Calculated properties

Crystal; Space group; Case; Functional; Result
Na2BaMg(PO4)2(0001) slab; P-3; a half layer of Ba termination above O, from the bulk band edges; r²SCAN; ionization energy 5.52 eV
SrAu2P4; Fddd; (013) surface, ending in P over P and SrAu2, from the bulk band edges; r²SCAN; conduction band minimum below the vacuum level 4.13 eV